Calculations on Al-site Cd in 2H-aluminum nitride (N↑ − N↓ equivalent to 1 μB at q = 0 and 0 μB at q = -1) with r²SCAN (remark: such barriers missed their lab check, and real ones can be far lower) yield a Marcus hole-capture barrier, q = -1 of 0.02 eV.
With HISS, we obtain for Si-site Hg in beta-silicon nitride (N↑ − N↓ equivalent to 1 μB at q = -1 and 0 μB at q = -2) (remark: such barriers missed their lab check, and real ones can be far lower) a Marcus hole-capture barrier, q = -2 of 0.60 eV.
With DD-r²SCAN, we obtain for Si-site Rh in 4H-silicon carbide (P6_3mc, hexagonal) (Si(h) site, total magnetization 1 μ_B (q = 0) and 2 μ_B (q = -1)) (remark: such barriers missed their lab check, and real ones can be far lower) a Marcus barrier height for electron trapping at the defect with charge 0 of 0.63 eV.
Calculations on In-site Cu in cubic indium(III) oxide (indium site having 6 oxygen neighbours, mean distance 2.19 Å, excess of spin-up over spin-down worth 2 μB at charge 0 and 1 μB at charge -1, charge 0 relaxed to a metastable form) with r²SCAN (remark: the host also self-traps holes; such barriers missed their lab check, and real ones can be far lower) yield a Marcus hole-capture barrier, q = -1 of 0.10 eV.
Calculations on O-site Se in IGZO (P2/m, monoclinic) (cation-ordered structure, O site coordinated by 1 Ga + 3 In, average distance 2.15 Å, total magnetic moment 1 μB for q = +3 and 0 μB for q = +2, metastable configuration for q = +2) with HSE06 (remark: it has rearranged away from the named sites; one charge is never the lowest (negative U); an unsure charge correction; one vibration describes it poorly; such barriers missed their lab check, and real ones can be far lower) yield a Marcus barrier height for electron trapping at the defect with charge +3 of 0.21 eV, a classical thermal barrier for hole capture from the 1D configuration-coordinate model, starting charge state +2 of 0.08 eV and a Marcus hole-capture barrier, q = +2 of 0.11 eV.
With HISS, we obtain for a vacancy on the As sublattice in zincblende gallium(III) arsenide (F-43m, cubic) (N↑ − N↓ equivalent to 0 μB at q = +1 and 1 μB at q = 0) (remark: one charge is never the lowest (negative U); such barriers missed their lab check, and real ones can be far lower) a Marcus barrier height for electron trapping at the defect with charge +1 of 0.01 eV and a Marcus hole-capture barrier, q = 0 of 0.26 eV.
With DD-r²SCAN, we obtain for a complex of interstitial O and an interstitial H atom in quartz (silicon dioxide) (P3_221, trigonal) (total magnetic moment 1 μB for q = 0 and 0 μB for q = -1, metastable configuration at q = 0) (remark: other motions may carry the capture; one vibration describes it poorly; such barriers missed their lab check, and real ones can be far lower) a Marcus barrier height for electron trapping at the defect with charge 0 of 0.90 eV.
With HISS, we obtain for a complex of a vacancy on the N sublattice and Ga-site In in alpha-gallium(III) nitride (N↑ − N↓ equivalent to 0 μB at q = +3 and 1 μB at q = +2) (remark: such barriers missed their lab check, and real ones can be far lower) a Marcus barrier height for electron trapping at the defect with charge +3 of 1.93 eV, a classical thermal barrier for hole capture from the 1D configuration-coordinate model, starting charge state +2 of 0.05 eV and a Marcus hole-capture barrier, q = +2 of 0.06 eV.
Calculations on Hf-site Na in monoclinic hafnia (P2_1/c, monoclinic) (N↑ − N↓ equivalent to 0 μB at q = -1 and 1 μB at q = -2) with HISS (remark: one charge is never the lowest (negative U); the carrier changes its orbital on the way; one vibration describes it poorly; the host also self-traps holes; from an extrapolated curve; such barriers missed their lab check, and real ones can be far lower) yield a Marcus hole-capture barrier, q = -2 of 0.25 eV.
Calculations on a substitutional Mn dopant in diamond cubic silicon (Fd-3m, cubic) (N↑ − N↓ equivalent to 4 μB at q = -1 and 5 μB at q = -2) with r²SCAN (remark: one charge would lose its carrier to a band; such barriers missed their lab check, and real ones can be far lower) yield a Marcus barrier height for electron trapping at the defect with charge -1 of 0.13 eV and a Marcus hole-capture barrier, q = -2 of 1.94 eV.
With DD-r²SCAN, we obtain for O-site P in alpha-aluminum oxide (N↑ − N↓ equivalent to 0 μB at q = +7 and 1 μB at q = +6) (remark: it has rearranged away from the named sites; one charge is never the lowest (negative U); the same atoms are lower as another defect; an unsure charge correction; such barriers missed their lab check, and real ones can be far lower) a Marcus barrier height for electron trapping at the defect with charge +7 of 2.02 eV, a classical thermal barrier for hole capture from the 1D configuration-coordinate model, starting charge state +6 of 0.81 eV and a Marcus hole-capture barrier, q = +6 of 0.94 eV.
Calculations on an oxygen divacancy in beta-gallium(III) oxide (C2/m, monoclinic) (3-fold Ga-coordinated O site (mean distance 1.87 Å) and 3-fold Ga-coordinated O site (mean distance 1.87 Å), total magnetic moment 1 μB for q = +1 and 0 μB for q = 0, metastable configuration for q = +1) with DD-r²SCAN (remark: one charge is never the lowest (negative U); the host also self-traps holes; such barriers missed their lab check, and real ones can be far lower) yield a Marcus hole-capture barrier, q = 0 of 0.29 eV.
Calculations on interstitial Ge in zincblende SiGe (F-43m, cubic) (atomically ordered alloy, net magnetization 0 μB/cell (q = +2), 1 μB/cell (q = +1)) with HISS (remark: one charge is never the lowest (negative U); such barriers missed their lab check, and real ones can be far lower) yield a Marcus barrier height for electron trapping at the defect with charge +2 of 0.15 eV and a Marcus hole-capture barrier, q = +1 of 1.82 eV.
Calculations on Zr-site Ca in monoclinic zirconium dioxide (N↑ − N↓ equivalent to 1 μB at q = -1 and 0 μB at q = -2) with HSE06 (remark: one charge is never the lowest (negative U); the carrier changes its orbital on the way; from an extrapolated curve; such barriers missed their lab check, and real ones can be far lower) yield a Marcus barrier height for electron trapping at the defect with charge -1 of 1.97 eV.